Calculated properties

| Crystal | Space group | Case | Theory | Remark | net spin magnetization integrated over the cell [μ_B] | Largest local magnetic moment (spin contribution) [μ_B] |
|---|---|---|---|---|---|---|
| NaLiPo | P4/nmm, No. 129 | Sb_Po, 1/8 substitution | DD-RSH-CAM | doubtful | 1 | 0.357 |